Relaxed structures from a DFT study of the ligand transfer F* + GeCl4 → Cl* + GeFCl3, which hands Cl to a top Al atom (originally bonded to 4 F and 2 O) on amorphous AlOF

They can include metastable forms and reference structures, such as a clean host or a free molecule. Learned potentials proposed many of the starting structures, and made any amorphous part.

A slab (Al36Cl4F36GeO36), relaxed in r2SCAN+rVV10 with the first 50 atoms held:
113
Lattice="11.8 0 0 0 11.8 0 0 0 27.5" pbc="T T F"
F 10.697 7.894 6
F 9.956 0.698 6.312
F 0.081 10.541 6.388
F 7.578 2.884 6.626
F 10.168 3.12 6.922
Al 11.182 9.065 7.038
F 0.736 4.896 7.112
F 4.406 11.67 7.09
F 0.494 1.266 7.216
F 5.581 4.692 7.21
Al 8.903 1.732 7.39
Al 10.992 11.716 7.613
F 3.149 5.864 7.743
O 7.801 0.434 7.751
O 10.007 10.14 7.834
Al 11.315 3.894 7.93
F 7.989 8.231 7.868
F 2.638 10.022 7.952
Al 6.657 3.512 8.078
O 0.449 8.503 8.326
O 5.63 2.116 8.474
Al 1.987 4.706 8.517
Al 3.735 11.307 8.586
O 10.121 1.186 8.706
Al 4.669 5.369 8.722
Al 6.506 0.613 8.793
F 8.25 3.054 8.789
O 0.904 3.211 8.783
F 10.396 4.955 8.819
Al 1.187 1.349 8.881
O 0.516 11.398 8.9
O 2.969 1.115 9.017
O 3.532 3.892 8.958
O 5.281 7.063 9.12
Al 8.951 9.459 9.069
Al 6.886 7.761 9.151
Al 1.305 9.852 9.228
F 1.041 6.029 9.378
O 5.343 11.234 9.398
Al 4.187 2.355 9.492
O 6.14 4.533 9.494
Al 11.675 7.544 9.806
O 9.956 8.141 9.762
O 7.263 9.385 9.835
O 7.86 6.577 10.014
F 2.766 10.49 10.148
Al 9.255 0.782 10.188
F 3.42 5.972 10.242
F 9.342 10.8 10.253
O 7.462 0.971 10.381
F 0.803 1.438 10.613
O 0.762 8.881 10.702
Al 5.93 10.287 10.816
Al 6.997 5.259 10.9
Al 4.439 7.226 10.892
O 4.881 8.911 10.996
O 4.966 2.034 11.082
O 11.001 6.382 11.15
Al 9.279 7.058 11.072
Al 6.723 2.128 11.529
F 2.43 3.407 11.522
O 10.024 1.219 11.631
F 11.793 3.498 11.739
O 7.486 3.7 11.726
O 5.573 6.061 11.683
O 4.723 11.15 11.999
F 2.652 1.072 12.195
Al 1.129 2.151 12.164
Al 11.64 5.183 12.24
O 3.232 7.782 12.237
O 8.239 5.955 12.301
Al 3.757 9.6 12.291
Al 0.666 9.357 12.379
F 6.937 9.888 12.385
O 9.232 8.19 12.479
Al 4.557 1.038 12.617
O 2.124 10.248 12.849
Al 10.593 0.232 12.887
O 1.446 5.406 12.908
O 11.004 10.242 12.854
O 6.397 1.261 13.063
Al 2.848 4.142 13.116
O 0.444 0.838 13.203
F 10.27 4.714 13.197
F 0.72 7.849 13.216
Al 8.329 4.42 13.276
F 4.109 2.887 13.355
Al 5.444 5.991 13.427
Al 9.364 9.695 13.442
Al 2.384 6.848 13.48
F 1.639 2.988 13.746
O 3.778 5.53 13.693
Al 8.174 7.256 13.667
O 9.019 11.484 13.68
Al 1.937 11.742 13.824
F 6.535 4.728 13.942
O 6.354 7.433 13.872
F 4.684 9.36 13.873
F 8.605 2.93 14.02
Al 6.452 9.251 14.024
F 3.648 0.449 14.15
Al 7.52 0.548 14.252
O 8.169 8.916 14.516
F 8.637 5.909 14.685
F 6.502 10.901 14.683
F 2.462 7.458 15.029
F 1.452 11.357 15.356
F 7.656 1.165 15.767
Cl 11.195 9.116 15.77
Cl 11.656 5.647 15.911
Ge 11.2 7.384 17.031
Cl 9.279 7.175 17.876
Cl 0.85 7.69 18.52

A slab (Al36Cl4F36GeO36), relaxed in r2SCAN+rVV10 with the first 50 atoms held:
113
Lattice="11.8 0 0 0 11.8 0 0 0 27.5" pbc="T T F"
F 10.697 7.894 6
F 9.956 0.698 6.312
F 0.081 10.541 6.388
F 7.578 2.884 6.626
F 10.168 3.12 6.922
Al 11.182 9.065 7.038
F 0.736 4.896 7.112
F 4.406 11.67 7.09
F 0.494 1.266 7.216
F 5.581 4.692 7.21
Al 8.903 1.732 7.39
Al 10.992 11.716 7.613
F 3.149 5.864 7.743
O 7.801 0.434 7.751
O 10.007 10.14 7.834
Al 11.315 3.894 7.93
F 7.989 8.231 7.868
F 2.638 10.022 7.952
Al 6.657 3.512 8.078
O 0.449 8.503 8.326
O 5.63 2.116 8.474
Al 1.987 4.706 8.517
Al 3.735 11.307 8.586
O 10.121 1.186 8.706
Al 4.669 5.369 8.722
Al 6.506 0.613 8.793
F 8.25 3.054 8.789
O 0.904 3.211 8.783
F 10.396 4.955 8.819
Al 1.187 1.349 8.881
O 0.516 11.398 8.9
O 2.969 1.115 9.017
O 3.532 3.892 8.958
O 5.281 7.063 9.12
Al 8.951 9.459 9.069
Al 6.886 7.761 9.151
Al 1.305 9.852 9.228
F 1.041 6.029 9.378
O 5.343 11.234 9.398
Al 4.187 2.355 9.492
O 6.14 4.533 9.494
Al 11.675 7.544 9.806
O 9.956 8.141 9.762
O 7.263 9.385 9.835
O 7.86 6.577 10.014
F 2.766 10.49 10.148
Al 9.255 0.782 10.188
F 3.42 5.972 10.242
F 9.342 10.8 10.253
O 7.462 0.971 10.381
F 0.797 1.439 10.61
O 0.751 8.885 10.708
Al 5.93 10.29 10.817
Al 6.995 5.259 10.905
Al 4.445 7.221 10.902
O 4.897 8.906 11.014
O 4.967 2.032 11.073
Al 9.279 7.047 11.056
O 11.002 6.379 11.152
Al 6.718 2.13 11.528
F 2.417 3.423 11.51
O 10.043 1.219 11.621
F 11.788 3.492 11.749
O 7.487 3.699 11.727
O 5.582 6.063 11.702
O 4.721 11.152 12.003
F 2.659 1.08 12.162
Al 1.139 2.146 12.159
Al 11.638 5.177 12.244
O 3.216 7.79 12.223
O 8.261 5.948 12.296
Al 3.754 9.601 12.292
O 9.201 8.208 12.426
Al 0.653 9.356 12.389
F 6.965 9.924 12.389
Al 4.536 1.047 12.606
O 2.117 10.249 12.845
Al 10.595 0.243 12.892
O 1.431 5.412 12.927
O 10.985 10.24 12.878
O 6.378 1.273 13.065
Al 2.844 4.144 13.105
O 0.451 0.836 13.207
F 10.286 4.719 13.23
F 4.105 2.883 13.321
Al 8.339 4.42 13.275
F 0.704 7.868 13.257
Al 9.295 9.738 13.334
Al 5.453 5.999 13.461
Al 2.389 6.849 13.474
O 8.993 11.516 13.638
F 1.648 2.981 13.738
O 3.778 5.53 13.653
Al 8.194 7.268 13.653
O 6.381 7.455 13.844
Al 1.911 11.717 13.849
F 6.557 4.729 13.949
F 4.695 9.36 13.87
F 8.609 2.923 14.013
Al 6.466 9.26 14.027
F 3.606 0.459 14.153
Al 7.506 0.567 14.246
O 8.204 8.939 14.495
F 8.66 5.935 14.679
F 6.504 10.908 14.689
F 2.51 7.455 15.016
F 1.4 11.284 15.357
F 7.667 1.163 15.769
Cl 4.717 2.73 16.398
Cl 5.125 6.136 16.586
Cl 7.828 4.064 17.226
Ge 5.748 4.264 17.423
Cl 5.193 4.259 19.459

A slab (Al36Cl4F36GeO36), relaxed in r2SCAN+rVV10 with the first 50 atoms held:
113
Lattice="11.8 0 0 0 11.8 0 0 0 27.5" pbc="T T F"
F 10.697 7.894 6
F 9.956 0.698 6.312
F 0.081 10.541 6.388
F 7.578 2.884 6.626
F 10.168 3.12 6.922
Al 11.182 9.065 7.038
F 0.736 4.896 7.112
F 4.406 11.67 7.09
F 0.494 1.266 7.216
F 5.581 4.692 7.21
Al 8.903 1.732 7.39
Al 10.992 11.716 7.613
F 3.149 5.864 7.743
O 7.801 0.434 7.751
O 10.007 10.14 7.834
Al 11.315 3.894 7.93
F 7.989 8.231 7.868
F 2.638 10.022 7.952
Al 6.657 3.512 8.078
O 0.449 8.503 8.326
O 5.63 2.116 8.474
Al 1.987 4.706 8.517
Al 3.735 11.307 8.586
O 10.121 1.186 8.706
Al 4.669 5.369 8.722
Al 6.506 0.613 8.793
F 8.25 3.054 8.789
O 0.904 3.211 8.783
F 10.396 4.955 8.819
Al 1.187 1.349 8.881
O 0.516 11.398 8.9
O 2.969 1.115 9.017
O 3.532 3.892 8.958
O 5.281 7.063 9.12
Al 8.951 9.459 9.069
Al 6.886 7.761 9.151
Al 1.305 9.852 9.228
F 1.041 6.029 9.378
O 5.343 11.234 9.398
Al 4.187 2.355 9.492
O 6.14 4.533 9.494
Al 11.675 7.544 9.806
O 9.956 8.141 9.762
O 7.263 9.385 9.835
O 7.86 6.577 10.014
F 2.766 10.49 10.148
Al 9.255 0.782 10.188
F 3.42 5.972 10.242
F 9.342 10.8 10.253
O 7.462 0.971 10.381
F 0.801 1.447 10.613
O 0.752 8.886 10.706
Al 5.931 10.291 10.817
Al 6.999 5.257 10.899
Al 4.441 7.228 10.89
O 4.89 8.912 11.002
O 4.963 2.036 11.079
Al 9.28 7.047 11.061
O 11.005 6.381 11.158
Al 6.716 2.128 11.529
F 2.425 3.426 11.527
O 10.042 1.212 11.624
O 7.484 3.697 11.722
O 5.581 6.07 11.683
F 11.79 3.501 11.763
O 4.723 11.152 12.002
F 2.658 1.084 12.172
Al 1.136 2.15 12.166
O 3.229 7.785 12.225
Al 11.639 5.187 12.265
O 8.254 5.946 12.297
Al 3.757 9.602 12.29
O 9.203 8.198 12.441
Al 0.658 9.361 12.384
F 6.954 9.901 12.392
Al 4.538 1.044 12.614
O 2.121 10.25 12.84
Al 10.595 0.237 12.895
O 1.442 5.415 12.936
O 10.99 10.233 12.886
O 6.38 1.268 13.065
Al 2.845 4.145 13.124
O 0.45 0.834 13.208
F 10.284 4.732 13.244
F 0.725 7.869 13.242
Al 8.322 4.412 13.278
F 4.105 2.883 13.357
Al 5.451 5.995 13.427
Al 9.307 9.722 13.36
Al 2.397 6.855 13.481
O 8.996 11.504 13.648
F 1.643 2.984 13.75
O 3.786 5.531 13.683
Al 8.189 7.255 13.663
Al 1.914 11.716 13.848
F 6.523 4.711 13.929
O 6.37 7.434 13.875
F 4.695 9.358 13.868
F 8.606 2.906 13.992
Al 6.462 9.25 14.036
F 3.611 0.448 14.154
Al 7.509 0.564 14.249
O 8.195 8.924 14.504
F 8.59 5.873 14.674
F 6.51 10.902 14.691
F 2.521 7.476 15.016
F 1.397 11.275 15.351
F 7.663 1.179 15.764
Cl 11.126 7.23 15.842
Cl 9.916 4.142 16.918
Ge 10.061 6.195 17.38
Cl 8.142 7.059 17.62
Cl 11.148 6.439 19.174

A slab (Al36Cl4F36GeO36), relaxed in r2SCAN+rVV10 with the first 50 atoms held:
113
Lattice="11.8 0 0 0 11.8 0 0 0 27.5" pbc="T T F"
F 10.697 7.894 6
F 9.956 0.698 6.312
F 0.081 10.541 6.388
F 7.578 2.884 6.626
F 10.168 3.12 6.922
Al 11.182 9.065 7.038
F 0.736 4.896 7.112
F 4.406 11.67 7.09
F 0.494 1.266 7.216
F 5.581 4.692 7.21
Al 8.903 1.732 7.39
Al 10.992 11.716 7.613
F 3.149 5.864 7.743
O 7.801 0.434 7.751
O 10.007 10.14 7.834
Al 11.315 3.894 7.93
F 7.989 8.231 7.868
F 2.638 10.022 7.952
Al 6.657 3.512 8.078
O 0.449 8.503 8.326
O 5.63 2.116 8.474
Al 1.987 4.706 8.517
Al 3.735 11.307 8.586
O 10.121 1.186 8.706
Al 4.669 5.369 8.722
Al 6.506 0.613 8.793
F 8.25 3.054 8.789
O 0.904 3.211 8.783
F 10.396 4.955 8.819
Al 1.187 1.349 8.881
O 0.516 11.398 8.9
O 2.969 1.115 9.017
O 3.532 3.892 8.958
O 5.281 7.063 9.12
Al 8.951 9.459 9.069
Al 6.886 7.761 9.151
Al 1.305 9.852 9.228
F 1.041 6.029 9.378
O 5.343 11.234 9.398
Al 4.187 2.355 9.492
O 6.14 4.533 9.494
Al 11.675 7.544 9.806
O 9.956 8.141 9.762
O 7.263 9.385 9.835
O 7.86 6.577 10.014
F 2.766 10.49 10.148
Al 9.255 0.782 10.188
F 3.42 5.972 10.242
F 9.342 10.8 10.253
O 7.462 0.971 10.381
F 0.826 1.425 10.614
O 0.745 8.888 10.707
Al 5.945 10.295 10.843
Al 6.987 5.271 10.892
Al 4.437 7.239 10.889
O 4.885 8.923 10.998
O 4.95 2.053 11.076
Al 9.271 7.063 11.066
O 10.993 6.388 11.164
Al 6.702 2.142 11.5
F 2.455 3.429 11.52
O 10.066 1.249 11.596
F 0.041 3.505 11.67
O 7.495 3.705 11.679
O 5.582 6.079 11.681
O 4.709 11.172 11.995
F 2.659 1.09 12.194
Al 1.148 2.157 12.152
Al 11.634 5.162 12.22
O 3.21 7.8 12.213
Al 3.749 9.62 12.277
O 8.265 5.954 12.365
O 9.151 8.249 12.392
Al 0.621 9.38 12.381
F 6.958 9.943 12.406
Al 4.549 1.054 12.619
O 2.098 10.26 12.837
O 10.944 10.265 12.843
Al 10.594 0.271 12.878
O 1.422 5.421 12.923
O 6.362 1.333 13.05
Al 2.851 4.16 13.111
F 10.252 4.566 13.11
O 0.449 0.857 13.208
Al 8.332 4.338 13.215
F 0.702 7.891 13.255
Al 9.207 9.807 13.266
F 4.097 2.9 13.374
Al 5.468 6.015 13.429
Al 2.375 6.867 13.455
O 8.988 11.592 13.617
F 1.632 3.009 13.732
O 3.787 5.553 13.665
Al 8.181 7.339 13.662
Al 1.919 11.739 13.826
F 8.538 2.786 13.914
F 6.544 4.712 13.914
O 6.368 7.461 13.87
F 4.658 9.387 13.857
F 3.616 0.456 14.165
Al 7.528 0.685 14.232
Al 6.419 9.286 14.231
O 8.199 9.01 14.483
F 6.5 11.032 14.616
F 2.482 7.447 15.016
Cl 8.895 5.921 15.201
F 1.411 11.315 15.348
F 7.632 1.22 15.789
F 5.988 9.026 16.07
Cl 4.72 6.414 16.99
Cl 3.155 9.642 17.054
Ge 4.843 8.476 17.331
Cl 5.896 8.909 19.086
